First-principles data

compound  symmetry  case  theory  remark  solution energy without ZPE correction [eV]  solution energy including r2SCAN zero-point energy [eV]
rhodium aluminide  Pm-3m  helium trapped by the rhodium vacancy, 8 Al and 6 Rh around He, counting the energy to form the vacancy, He dissolved from its own gas, removed Rh placed in a pure Rh reservoir  r2SCAN+rVV10 on rescaled r2SCAN geometries  not checked against measurements  3.56  3.66